Calculated properties

Task: estimate the CCSD(T)//ωB97X-D3(BJ) result for the gas-phase ion-pair formation e⁻ + W(CO)2(N2) → W(CO)(N2)⁻ + CO⁺ + e⁻ (remark: not checked against measurements; some of this molecule's thresholds have a large triples correction).
Answer: thermochemical threshold energy at 0 K 14.86 eV

Task: estimate the CCSD(T)//ωB97X-D3(BJ) result for dissociative electron attachment to gas-phase BF(OH2) yielding F⁻ and B(OH2) (remark: not checked against measurements; the neutral has a lower form).
Answer: thermochemical threshold energy at 0 K 4.31 eV

Q: What does B2GP-PLYP-D3(BJ)//ωB97X-D3(BJ) give for the reaction SnCl3(NH2)(g) + e⁻ → SnCl2(NH2)⁻(g) + Cl(g) (remark: not checked against measurements)?
A: The thermochemical threshold energy at 0 K is 0.11 eV.

Q: What does B2GP-PLYP-D3(BJ)//ωB97X-D3(BJ) give for the gas-phase ion-pair formation e⁻ + Ni(OH)(acac) → Ni(OH)⁺ + acac⁻ + e⁻ (acac: acetylacetonato) (remark: not checked against measurements)?
A: The thermochemical threshold energy at 0 K is 9.95 eV.